DFT results

When a surface Zr atom (bonded to 6 O, and to S of the adsorbate; 1.3 Å below the adsorbate-free surface's top heavy atom) beside intact adsorbed BuSH on hydroxylated monoclinic ZrO2(-111), with 4.5 bridging OH per nm² (coverage 0.75 per nm²) is calculated with r2SCAN on r2SCAN+rVV10 geometries (remark: at best metastable, as a reacted form is lower; a bond of the surface opens), the ground-state QTAIM charge of Zr is 2.63 e and the Bader charge on Zr in the core-hole state, including the charge of the hole is 2.64 e.